Simulation summary

transition-state theory with Eckart tunneling on PW6B95-D3(BJ)//ωB97X-D3(BJ) gives GeH2Cl2 + H2 → GeH3Cl + HCl (gas-phase protonolysis) (remark: the same calculation in ωB97M-V missed its lab check on rates) a log10 of the bimolecular rate constant in cm³/(molecule·s) at 100 °C (high-pressure limit) of -40.0, a log10 of the bimolecular rate constant in cm³/(molecule·s) at 200 °C (high-pressure limit) of -34.0, a log10 of the bimolecular rate constant in cm³/(molecule·s) at 300 °C (high-pressure limit) of -30.1 and a log10 of the bimolecular rate constant in cm³/(molecule·s) at 400 °C (high-pressure limit) of -27.3.
transition-state theory with Eckart tunneling on ωB97M-V//ωB97X-D3(BJ) predicts that the gas-phase oxidative addition of HBr to Pt(CH3)2(CO)2 to form PtH(CH3)2Br(CO)2 (remark: this method missed its lab check on rates; may be far slower at low pressure) has a log10 of the bimolecular rate constant in cm³/(molecule·s) at 100 °C (high-pressure limit) of -28.7, a log10 of the bimolecular rate constant in cm³/(molecule·s) at 200 °C (high-pressure limit) of -25.4, a log10 of the bimolecular rate constant in cm³/(molecule·s) at 300 °C (high-pressure limit) of -23.2 and a log10 of the bimolecular rate constant in cm³/(molecule·s) at 400 °C (high-pressure limit) of -21.7.
transition-state theory with Eckart tunneling on r²SCAN-D4//ωB97X-D3(BJ) predicts that the gas-phase oxidative addition Cu(hfac) + CH3OH → CuH(CH3O)(hfac) (hfac: hexafluoroacetylacetonate) (remark: the same calculation in ωB97M-V missed its lab check on rates; in ωB97M-V at 300 °C it's limited by the product's own Gibbs energy, so only an upper bound; a species has a lower, rearranged form; may be far slower at low pressure) has a log10 of the bimolecular rate constant in cm³/(molecule·s) at 100 °C (high-pressure limit) of -20.4, a log10 of the bimolecular rate constant in cm³/(molecule·s) at 200 °C (high-pressure limit) of -19.2, a log10 of the bimolecular rate constant in cm³/(molecule·s) at 300 °C (high-pressure limit) of -18.4 and a log10 of the bimolecular rate constant in cm³/(molecule·s) at 400 °C (high-pressure limit) of -17.8.
transition-state theory with Eckart tunneling on PW6B95-D3(BJ)//ωB97X-D3(BJ) gives the gas-phase protolysis PtH(CH3)(cod) + H2 → PtH2(cod) + CH4 (cod: 1,5-cyclooctadiene) (remark: the same calculation in ωB97M-V missed its lab check on rates) a log10 of the bimolecular rate constant in cm³/(molecule·s) at 100 °C (high-pressure limit) of -28.5, a log10 of the bimolecular rate constant in cm³/(molecule·s) at 200 °C (high-pressure limit) of -25.1, a log10 of the bimolecular rate constant in cm³/(molecule·s) at 300 °C (high-pressure limit) of -22.9 and a log10 of the bimolecular rate constant in cm³/(molecule·s) at 400 °C (high-pressure limit) of -21.4.
transition-state theory with Eckart tunneling on PBE0-D3(BJ)//ωB97X-D3(BJ) gives the gas-phase oxidative addition Ru(cod)(CO)2 + CH3CH2I → Ru(C2H5)(cod)I(CO)2 (cod: 1,5-cyclooctadiene) (remark: the same calculation in ωB97M-V missed its lab check on rates; may be far slower at low pressure; backside and radical paths weren't searched) a log10 of the bimolecular rate constant in cm³/(molecule·s) at 100 °C (high-pressure limit) of -24.7, a log10 of the bimolecular rate constant in cm³/(molecule·s) at 200 °C (high-pressure limit) of -22.9, a log10 of the bimolecular rate constant in cm³/(molecule·s) at 300 °C (high-pressure limit) of -21.7 and a log10 of the bimolecular rate constant in cm³/(molecule·s) at 400 °C (high-pressure limit) of -20.9.
transition-state theory with Eckart tunneling on PW6B95-D3(BJ)//ωB97X-D3(BJ) gives gas-phase ligand exchange between In(CH3)3 and SiF4 to form In(CH3)2F and SiF3CH3 (remark: not checked against measurements) a log10 of the bimolecular rate constant in cm³/(molecule·s) at 100 °C (high-pressure limit) of -23.2, a log10 of the bimolecular rate constant in cm³/(molecule·s) at 200 °C (high-pressure limit) of -21.4, a log10 of the bimolecular rate constant in cm³/(molecule·s) at 300 °C (high-pressure limit) of -20.2 and a log10 of the bimolecular rate constant in cm³/(molecule·s) at 400 °C (high-pressure limit) of -19.4.
transition-state theory with Eckart tunneling on PBE0-D3(BJ)//ωB97X-D3(BJ) gives the gas-phase oxidative addition of PH3 to Ni(CO)3 to form NiH(PH2)(CO)3 (remark: the same calculation in ωB97M-V missed its lab check on rates; a far lower saddle may exist; may be far slower at low pressure) a log10 of the bimolecular rate constant in cm³/(molecule·s) at 100 °C (high-pressure limit) of -27.6, a log10 of the bimolecular rate constant in cm³/(molecule·s) at 200 °C (high-pressure limit) of -24.6, a log10 of the bimolecular rate constant in cm³/(molecule·s) at 300 °C (high-pressure limit) of -22.5 and a log10 of the bimolecular rate constant in cm³/(molecule·s) at 400 °C (high-pressure limit) of -21.1.
transition-state theory with Eckart tunneling on ωB97M-V//ωB97X-D3(BJ) gives the gas-phase reaction V(N(CH3)2)4 + N2H4 → V(N(CH3)2)3(NH2NH) + HN(CH3)2 (remark: this method missed its lab check on rates; part of the path wasn't followed, so the barrier may be higher) a log10 of the bimolecular rate constant in cm³/(molecule·s) at 100 °C (high-pressure limit) of -23.5, a log10 of the bimolecular rate constant in cm³/(molecule·s) at 200 °C (high-pressure limit) of -21.6, a log10 of the bimolecular rate constant in cm³/(molecule·s) at 300 °C (high-pressure limit) of -20.3 and a log10 of the bimolecular rate constant in cm³/(molecule·s) at 400 °C (high-pressure limit) of -19.4.
transition-state theory with Eckart tunneling on ωB97M-V//ωB97X-D3(BJ) predicts that the gas-phase oxidative addition CoCl2 + SiH2Cl2 → Co(SiH2Cl)Cl3 (remark: this method missed its lab check on rates; needs a change of spin, so may be far slower; may be far slower at low pressure; a path in another spin may be far faster) has a log10 of the rate constant in cm³ molecule⁻¹ s⁻¹ (100 °C, sextet path, high-pressure limit) of -69.9, a log10 of the rate constant in cm³ molecule⁻¹ s⁻¹ (200 °C, sextet path, high-pressure limit) of -57.9, a log10 of the rate constant in cm³ molecule⁻¹ s⁻¹ (300 °C, sextet path, high-pressure limit) of -50.0 and a log10 of the rate constant in cm³ molecule⁻¹ s⁻¹ (400 °C, sextet path, high-pressure limit) of -44.5.
transition-state theory with Eckart tunneling on CCSD(T)//ωB97X-D3(BJ) predicts that the gas-phase oxidative addition of H2S to Ru(CO)4 to form RuH(SH)(CO)4 (remark: the same calculation in ωB97M-V missed its lab check on rates; overstated, as the saddle lies below the reactants; may be far slower at low pressure; its basis overbinds saddles with such heavy atoms, so the barrier is probably too low) has a log10 of the bimolecular rate constant in cm³/(molecule·s) at 100 °C (high-pressure limit) of -10.0, a log10 of the bimolecular rate constant in cm³/(molecule·s) at 200 °C (high-pressure limit) of -10.6, a log10 of the bimolecular rate constant in cm³/(molecule·s) at 300 °C (high-pressure limit) of -11.1 and a log10 of the bimolecular rate constant in cm³/(molecule·s) at 400 °C (high-pressure limit) of -11.3.
transition-state theory with Eckart tunneling on r²SCAN-D4//ωB97X-D3(BJ) gives Ru(OH)Cl3 + H2O → Ru(OH)2Cl2 + HCl (gas-phase protonolysis) (remark: the same calculation in ωB97M-V missed its lab check on rates) a log10 of the bimolecular rate constant in cm³/(molecule·s) at 100 °C (high-pressure limit) of -13.4, a log10 of the bimolecular rate constant in cm³/(molecule·s) at 200 °C (high-pressure limit) of -13.4, a log10 of the bimolecular rate constant in cm³/(molecule·s) at 300 °C (high-pressure limit) of -13.4 and a log10 of the bimolecular rate constant in cm³/(molecule·s) at 400 °C (high-pressure limit) of -13.4.
transition-state theory with Eckart tunneling on PW6B95-D3(BJ)//ωB97X-D3(BJ) gives Ta(CH3O)4(NH2) + NH3 → Ta(CH3O)3(NH2)2 + CH3OH (gas-phase protonolysis) (remark: the same calculation in ωB97M-V missed its lab check on rates) a log10 of the bimolecular rate constant in cm³/(molecule·s) at 100 °C (high-pressure limit) of -18.4, a log10 of the bimolecular rate constant in cm³/(molecule·s) at 200 °C (high-pressure limit) of -17.5, a log10 of the bimolecular rate constant in cm³/(molecule·s) at 300 °C (high-pressure limit) of -16.9 and a log10 of the bimolecular rate constant in cm³/(molecule·s) at 400 °C (high-pressure limit) of -16.4.